First-principles data

Formula & System & Theory & Remark & Result \\
\hline
Ga-As bond breaking by HF(aq) in GaAs modeled as a Ga(OH)₂(H₂O)-AsH₂ cluster & 1 further explicit water, etchant at 1 mol/L, a path on which the metal first binds the new group & LC-ωPBE-D3(BJ)/SMD//B3LYP-D4 & this method missed its lab check; in ωB97M-V/SMD it lies below a neighboring minimum, so is no barrier from that side; includes the metal's uptake of water; the metal may hold too few waters & Gibbs energy ΔG of the Ga–As bond-breaking transition state TS3 at 25 °C referenced to infinitely separated reactants -3.3 kJ/mol \\
HF₂⁻-induced splitting of the Si–Si linkage in SiH(OH)₂-SiH₃ (a molecular model of silicon) in water with NH₄⁺ present & 3 further explicit waters, etchant at 1 mol/L, its parts already together, associative path & PBE0-D3(BJ)/SMD//B3LYP-D4 & this method missed its lab check; in ωB97M-V/SMD it lies below a neighboring minimum, so is no barrier from that side & ΔG‡ of TS3 (step with 3 H transfers) with respect to the separated reactants at 25 °C 33.6 kJ/mol \\
reaction Ge(GeH₃)(OH)₂-GeH₃ + HF₂⁻ (Ge-Ge cleavage, aqueous, Ge cluster model) & 6 further explicit waters, etchant at 1 mol/L, associative path & r2SCAN-D4/SMD//B3LYP-D4 & this method missed its lab check; in ωB97M-V/SMD it lies below a neighboring minimum, so is no barrier from that side & ΔG(separated reactants → H-transfer TS3) at 25 °C 95.5 kJ/mol \\
oxidation in aqueous solution of the Si-Si bond in Si(OH)-Si at a corner atom of a ten-silicon-atom cage capped with H, mimicking a (111) face, by H₂O₂ together with NH₃ & 3 further explicit waters, etchant at 1 mol/L, its parts already together, multistep oxidation & PBE0-D3(BJ)/SMD//B3LYP-D4 & this method missed its lab check; no saddle was found, so a constrained structure stands in for it & Gibbs energy of the third transition state relative to the separated reactants (Si-O forms, O-O breaks and H transfer, 25 °C) 68.1 kJ/mol \\
the aqueous cleavage of the Si-O bond of Si(OSiH3)(OH)F-OSiH3 (a cluster model of SiO2) by water (helped by H3PO4) & 3 further explicit waters, etchant at 1 mol/L, associative path & PBE0-D3(BJ)/SMD//B3LYP-D4 & this method missed its lab check & ΔG(separated reactants → H-transfer TS3) at 25 °C 48.9 kJ/mol \\
Zr-O bond breaking by HF(aq) in ZrO₂ modeled as a Zr(OH)₃-OZr(OH)₃ cluster & 1 further explicit water, etchant at 1 mol/L, a path on which the metal first binds the new group & r2SCAN-D4/SMD//B3LYP-D4 & this method missed its lab check; no saddle was found, so a constrained structure stands in for it; includes the metal's uptake of water; the metal may hold too few waters; forms with a further bridge, which can be much lower, were left out & Gibbs energy ΔG of the Zr–O bond-breaking transition state TS3 at 25 °C referenced to infinitely separated reactants -22.3 kJ/mol \\